First-principles data

trigonal Ag2YCaGe2 (#164); r²SCAN; bulk modulus 67 GPa
Cr2O (P-3m1); HSE (remark: not the ground state; doubtful); volume 9.3 Å³ per atom